Simulation summary

[DFT-HSE06] oxygen interstitial (O_i) in amorphous In-Zn oxide with In:Zn = 1:2 (remark: a learned potential made the glass; not checked against measurements; it may sooner change its charge at some sites; a lower hop is often missed): standard deviation over sites of the lowest single-hop barrier (charge -2, the spare oxide ion moves on) = 0.35 eV
[finite-field PBEsol] OH-terminated α-cristobalite SiO₂(101) with 4.9 single Si-OH groups per nm², those unreacted O-H bonds that were held in place (1 per cell) around the step In-O-H* + HfCl4 → In-O-HfCl3* + HCl (earlier: InMe3 binds at O-H and loses Me as CH4, then H2O replaces the grafted group's Me with OH, releasing CH4 (twice)), in-plane cell area of 1.6 nm² (remark: not checked against measurements; another conformer than in r2SCAN+rVV10; the product may have lower forms; each bond is taken as a local mode): total IR absorption intensity of these bonds' stretches in the step's product state (E-field along the surface normal) = 17 km/mol
[r2SCAN on HSE06 geometries] o-HfO₂ [Pca2₁, No. 29], La substitutional on Hf complexed with a Ta substitutional on Hf, charge -1, spin 1/2, about C1 symmetry, nucleus: Hf with 7 O at 2.04 to 2.23 Å, 3.5 Å from the atom with the most spin (remark: hardly checked against measurements for such a metal; the electron may be partly the host's own; the isotropic part lacks core polarization): isotropic hyperfine coupling constant of ¹⁷⁷Hf = 14.8 MHz, dipolar ¹⁷⁷Hf hyperfine coupling constant T (A∥ = a_iso + 2T) = -0.43 MHz
[LAK on r2SCAN+rVV10 geometries] substitutionally Cl-doped HfS₂ (P-3m1, 5.56% of S sites, 1.7×10²¹ cm⁻³), non-SOC calculation, bulk layered phase, ordered array of charge-neutral dopants, undoped lattice constants from r2SCAN+rVV10 (remark: the same calculation in HSE06 missed its lab check): electron optical mass = 0.809 mₑ, bare plasma energy = 1.68 eV
[harmonic transition-state theory on RPBE//rev-vdW-DF2] reaction IrO(MeCp)* → IrO* + (MeCp)* on Ir(100): log10 of the backward rate constant in site⁻¹ s⁻¹ at 300 °C and unit coverages = -2.3
[r2SCAN on HSE06 geometries] hexagonal La2O3 [P-3m1], F on O's site next to Sr on La's site, charge +1, spin 1/2, on the O site with 6 La at a mean 2.73 Å, about C1 symmetry, nucleus: O with 5 La at 2.79 to 2.83 Å, 1 Sr at 2.83 Å and 6 O at 2.98 to 3.19 Å, with the most spin (remark: a lower, rearranged state exists; in a test radical the isotropic part was over 25% off the all-electron value): ¹⁷O hyperfine coupling (Axx + Ayy + Azz)/3 = -74.2 MHz, A_dip(¹⁷O) (A∥ = A_iso + 2A_dip) = -101 MHz
[r2SCAN+rVV10] sphalerite-type AlN with As on 2.08% of the anion positions, σ = 0, Al₄₈N₄₇As supercell: average Bader charge of Al = 2.49 e, average Bader charge of N = -2.49 e, average Bader charge of As = -2.29 e
[RPBE] individual antimony atom adsorbed on TiN(111) with a full fluorine adlayer continuing the nitrogen sublattice, no chemical reaction with the support (remark: the same calculation in r2SCAN+rVV10 missed its lab check; rests on an intact structure that is metastable against reacting with the surface; an idealized termination): energy gain on adsorption of an isolated atom, E(slab) + E(free atom) − E(adatom/slab) = 0.01 eV
[r2SCAN molecular dynamics] clean Ru(0001), one impact of a neutral 25 eV Ar atom, at normal incidence, lateral offsets 0.77 Å from Ru at the top and 1.30 Å from Ru 2.0 Å down from the top, surface at 0 K (remark: one trajectory, not a mean): exit energy of the reflected Ar = 11.47 eV, reflected Ar energy as a percentage of its incident energy = 45.9 %, angle of emergence of the backscattered Ar from the normal = 37 °, angle between the incoming and outgoing velocity vectors of the reflected argon = 143 °
[RPBE] Ga dangling-bond centre with two As and one O neighbours near the interface of Al₂O₃ and cation-terminated In₀.₅Ga₀.₅As(001), 0.5 Å into the In0.5Ga0.5As from interface 2, the lower cation-terminated (001) face of In0.5Ga0.5As against Al2O3, total charge 0, reaction: Ga-F + H2O → Ga-OH + HF (remark: one path at one site in one model; an end point may not be fully relaxed; more than one step, with one saddle converged; the path dips below its start; not checked against measurements): Ea (forward) = 0.45 eV
[DFT-HSE06] 4H-SiC, missing Si atom complexed with an interstitial F atom, hexagonal Si site, spin moment 1 μB in charge state 0 and 2 μB in charge state -1 (remark: the spin is unsure; may be a broken-symmetry spin state; such values missed their lab check): energy released on relaxing charge state 0 from the equilibrium geometry of charge state -1 to its own = 0.35 eV, HR factor, q = 0, starting at the q = -1 geometry = 6.7, ħω_eff, charge state q = 0, along the 0/-1 configuration coordinate = 43 meV, energy released on relaxing charge state -1 from the equilibrium geometry of charge state 0 to its own = 0.25 eV, HR factor, q = -1, starting at the q = 0 geometry = 5.3, ħω_eff, charge state q = -1, along the 0/-1 configuration coordinate = 36 meV
[r2SCAN+rVV10] single S adatom on clean InP(110) (remark: this method missed its lab check on barriers; probably depends on the cell's size): activation energy for adatom hopping in the second easiest direction = 0.958 eV